orthorhombic strontium pyrotantalate (Cmcm, orthorhombic) by r2SCAN+rVV10 → crystallographic density Dx 7.07 g/cm³, signed distance to the hull of all other phases (positive above) -3 meV atom⁻¹, cohesion energy 7.06 eV per atom
rhombohedral Nb₃N₂ (R3̄c, rhombohedral) by r2SCAN meta-GGA → crystallographic density Dx 8.20 g/cm³, signed distance to the hull of all other phases (positive above) 34 meV atom⁻¹, cohesion energy 6.91 eV per atom, D(EF) 0.51 per eV per atom
trigonal Zr₃C₂H (P3̄m1, trigonal) by DFT-LDA → crystallographic density Dx 6.68 g/cm³, signed distance to the hull of all other phases (positive above) 60 meV atom⁻¹, D(EF) 0.58 per eV per atom
rhombohedral ErInTe₂ (R3̄m, rhombohedral) by r2SCAN+rVV10 → crystallographic density Dx 6.80 g/cm³, signed distance to the hull of all other phases (positive above) 21 meV atom⁻¹
monoclinic BaSm₂Mo₄O₁₆ (C2/c, monoclinic) by r2SCAN meta-GGA → crystallographic density Dx 5.46 g/cm³, signed distance to the hull of all other phases (positive above) -4 meV atom⁻¹
monoclinic Sr₇Al₁₂MoO₂₄Se₂ (Cm, monoclinic) by r2SCAN meta-GGA → crystallographic density Dx 3.28 g/cm³, signed distance to the hull of all other phases (positive above) 84 meV atom⁻¹, cohesion energy 6.01 eV per atom
NiAs-type chromium antimonide (P6₃/mmc, hexagonal) by r2SCAN meta-GGA → crystallographic density Dx 6.91 g/cm³, signed distance to the hull of all other phases (positive above) -86 meV atom⁻¹, cohesion energy 3.16 eV per atom, D(EF) 0.41 per eV per atom; vs measured: density 7.11 g/cm³
ZnGa2GeN4 (I-42m) by r2SCAN+rVV10 → crystallographic density Dx 6.12 g/cm³, signed distance to the hull of all other phases (positive above) 5 meV atom⁻¹, cohesion energy 4.40 eV per atom
Sc11Co4In9 (Cmmm) by r2SCAN+rVV10 → crystallographic density Dx 6.17 g/cm³, signed distance to the hull of all other phases (positive above) -2 meV atom⁻¹, cohesion energy 4.26 eV per atom, D(EF) 0.52 per eV per atom
michenerite (BiPdTe) by r2SCAN+rVV10 → crystallographic density Dx 9.80 g/cm³, signed distance to the hull of all other phases (positive above) -38 meV atom⁻¹, cohesion energy 3.50 eV per atom, D(EF) 0.46 per eV per atom; vs measured: density 10 g/cm³ (michenerite, X-ray density, approximate)
tetragonal CoGa₃ (P4₂/mnm, tetragonal) by r2SCAN meta-GGA → crystallographic density Dx 7.28 g/cm³, signed distance to the hull of all other phases (positive above) -31 meV atom⁻¹, cohesion energy 3.50 eV per atom, D(EF) 0.20 per eV per atom
Nd(OH)2Br (P21/m) by r2SCAN meta-GGA → crystallographic density Dx 5.27 g/cm³, signed distance to the hull of all other phases (positive above) -52 meV atom⁻¹
tetragonal Cs₄Ca₃H₁₀ (I4/mmm, tetragonal) by r2SCAN meta-GGA → crystallographic density Dx 3.07 g/cm³, signed distance to the hull of all other phases (positive above) 4 meV atom⁻¹, cohesion energy 2.39 eV per atom
cubic zirconium dialuminide (Fd3̄m, cubic) by r2SCAN meta-GGA → crystallographic density Dx 4.58 g/cm³, signed distance to the hull of all other phases (positive above) -53 meV atom⁻¹, cohesion energy 4.90 eV per atom, D(EF) 0.21 per eV per atom; vs measured: ZrAl2 (C14, MgZn2 type Laves phase, P63/mmc): density 4.56 g/cm³ (calculated from X-ray cell)
CrAl6 (Cmcm) by r2SCAN meta-GGA → crystallographic density Dx 3.23 g/cm³, signed distance to the hull of all other phases (positive above) 80 meV atom⁻¹, cohesion energy 3.61 eV per atom, D(EF) 0.40 per eV per atom
hexagonal Ce₂Ru₃Ir₃B₄ (P6/mmm, hexagonal) by r2SCAN meta-GGA → crystallographic density Dx 12.51 g/cm³, signed distance to the hull of all other phases (positive above) 6 meV atom⁻¹, cohesion energy 6.77 eV per atom, D(EF) 0.47 per eV per atom
rhombohedral cobalt(II) perchlorate (R3̄, rhombohedral) by r2SCAN+rVV10 → crystallographic density Dx 3.11 g/cm³, signed distance to the hull of all other phases (positive above) 195 meV atom⁻¹, cohesion energy 2.96 eV per atom; vs measured: Co(ClO4)2 (R-3m): density 2.95 g/cm³
cubic CuSn₄S₈ (F4̄3m, cubic) by r2SCAN meta-GGA → crystallographic density Dx 4.56 g/cm³, signed distance to the hull of all other phases (positive above) 22 meV atom⁻¹, cohesion energy 3.58 eV per atom, D(EF) 0.23 per eV per atom
monoclinic Bi₂₄ZrSb₇Te₄₈ (Cm, monoclinic) by r2SCAN+rVV10 → crystallographic density Dx 7.13 g/cm³, signed distance to the hull of all other phases (positive above) 59 meV atom⁻¹, cohesion energy 2.80 eV per atom, D(EF) 0.00 per eV per atom
monoclinic Cd₂Si(P₂O₇)₂ (C2/c, monoclinic) by r2SCAN meta-GGA → crystallographic density Dx 3.65 g/cm³, signed distance to the hull of all other phases (positive above) 4 meV atom⁻¹, cohesion energy 5.17 eV per atom
hexagonal Ca₃Ir(CN)₃ (P6₃/m, hexagonal) by r2SCAN meta-GGA → crystallographic density Dx 4.03 g/cm³, signed distance to the hull of all other phases (positive above) 14 meV atom⁻¹, cohesion energy 5.81 eV per atom
rhombohedral Sr₂Pd₇ (R3̄m, rhombohedral) by r2SCAN meta-GGA → crystallographic density Dx 8.89 g/cm³, signed distance to the hull of all other phases (positive above) -2 meV atom⁻¹, cohesion energy 4.07 eV per atom, D(EF) 0.77 per eV per atom
orthorhombic ZrAu₃ (Pmmn, orthorhombic) by r2SCAN meta-GGA → crystallographic density Dx 15.51 g/cm³, signed distance to the hull of all other phases (positive above) -19 meV atom⁻¹, cohesion energy 4.54 eV per atom, D(EF) 0.49 per eV per atom
hexagonal NbMn₂ (P6₃/mmc, hexagonal), non-spin-polarized by r2SCAN meta-GGA → crystallographic density Dx 8.69 g/cm³, cohesion energy 4.14 eV per atom, D(EF) 1.526 per eV per atom